First-principles data

a-SiO₂ slab with 4.1 surface OH per nm², tricarbonyl(2,3-dimethylbutadiene)ruthenium adsorbed on a full inhibitor layer of trimethoxy(propyl)silane (bound by Si(nPr)(OMe)3 + H* → SiC5H13O2* + CH4O; 2.8 per nm²), 1.45 nm² cell | transition-state theory on ωB97M-V//r2SCAN+rVV10 (remark: not checked against measurements; one patch of a glass that a learned potential made; the slab has a lower form; with estimated vibrations) | log10 of the rate constant of molecular desorption in s⁻¹ (150 °C) 11.8
Y₅Si₃H (P6₃/mcm), r2SCAN structure | PBEsol + Boltzmann transport with a constant mean free path (remark: not checked against measurements; a lower, magnetic state may exist) | transverse orbital magnetoresistance Δρ/ρ (averaged over three axes, with field times mean free path at 100 T nm) 2.2 % | transverse orbital magnetoresistance Δρ/ρ (averaged over three axes, with field times mean free path at 1000 T nm) 64 % | longitudinal orbital magnetoresistance Δρ/ρ (averaged over three axes, with field times mean free path at 100 T nm) 0.66 % | longitudinal orbital magnetoresistance Δρ/ρ (averaged over three axes, with field times mean free path at 1000 T nm) 15 %
SiH2(NEt2)2 adsorbed on Mo(110), with half a layer of O in threefold hollows (2×1), coverage 0.55 per nm², intact | r2SCAN+rVV10 (remark: at best metastable, as a reacted form is lower in r2SCAN+rVV10) | deformation energy of the surface 0.09 eV | deformation energy of the adsorbate 0.50 eV | interaction energy of the deformed adsorbate and surface -2.05 eV | nonlocal dispersion term of the adsorption energy -0.84 eV
gas-phase reaction Sn(CF3)Cl3 → SnCl3 + CF3 | ωB97M-V//PBE0-D3(BJ) | bond dissociation enthalpy at 298 K 240.5 kJ/mol | Gibbs energy of reaction at 298 K and 1 bar 187 kJ/mol | Gibbs energy of reaction at 500 K and 1 bar 148 kJ/mol | Gibbs energy of reaction at 700 K and 1 bar 110 kJ/mol
an isolated pair of neutral Al and Cs atoms, lowest electronic state found | scalar-relativistic r2SCAN | highest occupied orbital energy (0.6 Å apart) -2.51 eV | highest occupied orbital energy (0.7 Å apart) -3.41 eV | highest occupied orbital energy (0.8 Å apart) -3.21 eV | highest occupied orbital energy (0.9 Å apart) -3.20 eV | highest occupied orbital energy (1 Å apart) -2.92 eV | highest occupied orbital energy (1.1 Å apart) -3.52 eV
gas-phase reaction GeHBr3 → GeHBr2 + Br | PBE0-D3(BJ) | Ge-Br distance to the leaving ligand in the reactant 2.281 Å | total Wiberg-Mayer bond order to the leaving ligand 0.94 | relaxed force constant of the bond that breaks 217 N/m | Bader charge on the leaving ligand in the reactant -0.43 e | electronic dissociation energy to unrelaxed fragments 334 kJ/mol
TiO₂ in the rutile structure, (101) film at -3% biaxial strain, space group P21/c, the ideal rutile cell's axes, single domain at 0 K and fixed strain | DFT (LDA) (remark: the same calculation in r2SCAN+rVV10 missed its lab check; undoped rutile TiO2 comes out much too soft) | lowest principal static permittivity 120 | middle principal static permittivity 129 | highest principal static permittivity 248
(2×1) Si(100) with H on every dimer atom, one each, after 1.7 nm⁻² of the H is displaced by F, 1.18 nm² cell | HSE06//r2SCAN+rVV10 (remark: r2SCAN+rVV10 missed its lab check on level shifts) | shift of the vacuum level from the unmodified surface (against the potential deep in the slab) 0.41 eV